Simulation summary

At the HSE06+D3 level, CdInPS (R3m, rhombohedral) shows a calculated minimum direct band gap of 1.68 eV, a calculated Eg (with SOC) of 1.64 eV, a ρ of 4.89 g/cc and a decomposition energy (negative if stable) of 14 meV/atom.